First-principles data

We ran DFT (PBEsol) on trigonal GeVCSn (space group No. 156) (in the unit cell of GeSiCSn) and found that its density of states within about 0.2 eV of the Fermi energy is 0.697 states/eV per atom, its spin polarisation in the vicinity of the Fermi level is 31.66 % and its maximum site-projected spin moment is 0.675 μB.

We ran DFT (PBE) on hexagonal NbCr6Ru6B8 (space group No. 175) and found that its net magnetization is 0.00 μB/atom.

When cubic Hf4C3N (space group No. 221) is calculated with DFT (PBE), the atomic volume is 12.3 Å3/atom.

When monoclinic AlBP2 (space group No. 12) (P = 4 GPa) is calculated with LAK, the density of states within about 0.2 eV of the Fermi energy is 0.215 states/eV per atom.

We ran PET-OMat-S (machine-learned potential) on cubic GaB3P4 (space group No. 215) (P-43m ordered phase) and found that its atomic volume is 13.8 Å3/atom.

We ran DFT (r2SCAN) on trigonal Mg2Ni2Ta2O9 (space group No. 165) and found that its net magnetization is 0.00 μB/atom.

When cubic TiN (titanium nitride) (space group No. 225) (in the unit cell of HfN) is calculated with DFT (PBE), the c44 is 128.9 GPa, the ν_VRH is 0.154, the polycrystalline longitudinal sound velocity is 7.281 km/s, the S-wave velocity of the polycrystalline material is 4.657 km/s and the Debye temperature derived from elastic moduli is 671.9 K. Experiment gives unstrained TiN (B1, Fm-3m) a Debye temperature of 636 K (calorimetric, computed per mole of metal atoms only, low-temperature specific heat). Experiment gives unstrained TiN (cubic, Fm-3m) a Poisson's ratio of 0.19.

We ran MACE-MPA-0 (machine-learned potential) on TiNbVN3 (space group Imm2) (remark: without LO-TO splitting) and found that its highest-frequency Γ mode without LO–TO splitting is 537 1/cm.